Calculated properties

Within DFT (LDA), a (110)-oriented orthorhombic Pd₃Te₂ surface (space group Cmcm) (7.4 Å slab) (remark: doubtful: it includes the strain energy of another functional's geometry) is found to have a surface energy σ of 0.97 J m-2. Within PET-OMat-S (machine-learned potential), a (101)-oriented tetragonal Ti₃Pd₂ surface (space group P4/mmm) (5.6 Å slab) is found to have a surface energy σ of 1.80 J m-2.